Ca$_6$Pt$_2$O (P2$_1$/c, #14); r²SCAN; orbital-resolved DOS at E$_F$ for Ca 3d (eV⁻¹ per Ca atom) 0.26; orbital-resolved DOS at E$_F$ for Pt 5d (eV⁻¹ per Pt atom) 0.063; orbital-resolved DOS at E$_F$ for O 2p (eV⁻¹ per O atom) 0.045